Computed values

| crystal | space group | case | theory | remark | result |
|---|---|---|---|---|---|
| Ag2BiSbSe4 | Imma, No. 74 | I_{Se} defect (next to 3 Ag, 1 Bi and 2 Sb), substitution level 1/16 | r²SCAN | - | lattice parameter a 8.285 Å; lattice parameter b 8.281 Å; c-axis lattice parameter 11.65 Å; average nearest-neighbor distance at the 6-coordinate dopant site 3.085 Å; lattice volume change on a per-atom basis 2.286 % |
| (11-20)-oriented Sr2NiCu3Si2 surface | P3m1, No. 156 | 8.1 Å thick film | r²SCAN | - | density of states within about 0.2 eV of the Fermi energy 0.442 states/eV per atom |
| HfTa3C2 | P-3m1, No. 164 | - | HISS | - | incompressibility 256 GPa |
| (101)-oriented Hf4MoGe3 surface | I4/mcm, No. 140 | 7.0 Å thick film | r²SCAN | - | work function 3.70 eV |
| (001)-oriented TmAu2 surface | I4/mmm, No. 139 | 4.5 Å thick film | PBEsol | - | calculated band gap 0.00 eV |
| Ti8GaC4 | I4/m, No. 87 | Zr_{Ti} defect (site 2 of 2), with 4.17% zirconium | r²SCAN | - | density of states within about 0.4 eV of the Fermi energy 0.557 states/eV per atom |
| Hf8Co4SnSb3 | Cm, No. 8 | - | PET-OMat-S (machine-learned potential) | - | mean atomic volume 19.5 Å3/atom |
| NiAsS | Pca21 | (010) surface, 11.2 Å film | r²SCAN | - | specific surface energy 0.70 J/m² |
| TiAuAl | P-6m2, No. 187 | - | MS-B86bl | - | density of states within about 0.2 eV of the Fermi energy 0.734 states/eV per atom; mean Fermi speed 3.347 10⁵ m/s |
| MgZrO3 (magnesium zirconium trioxide) | R-3, No. 148 | (0001) face, 9.4 Å thick film | HISS | - | calculated band gap 6.54 eV |
| AuGaS2 | Cc, No. 9 | - | PBEsol | - | calculated maximum bandgap in the neighbourhood of the Fermi energy 1.003 eV; calculated occupied-unoccupied gap 1.003 eV |
| (10-10)-oriented La6In2Al surface | P-62m, No. 189 | 14.6 Å thick film | HSE06 | - | calculated band gap 0.00 eV |
| Cu2InO4 | I4_1/a, No. 88 | neutral V_{Cu} defect, periodic cell with 28 atoms | PBEsol | - | density of states within about 0.4 eV of the Fermi energy 0.275 states/eV per atom; net spin magnetization integrated over the cell 0.000 Bohr magnetons; largest atomic spin magnetic moment 0.000 Bohr magnetons |
| Ti3Sn | I4/mmm, No. 139 | Mg_{Ti} defect (site 1 of 2), substitution level 1/27 | PBEsol | - | energy of substitution 0.26 eV |
| Zr2Ag3 | I4/mmm | - | EAM (force field) | doubtful: it relaxed to a cell whose proportions differ from the given one's by over 8%; without LO-TO splitting | highest optical phonon frequency at Γ 192 1/cm |
| Zr2TiRh3 | Immm, No. 71 | neutral Rh_{i} defect, 36-atom host supercell, chemical potentials taken from the elemental phases | SevenNet-l3i5 (machine-learned potential) | - | formation enthalpy 1.46 eV |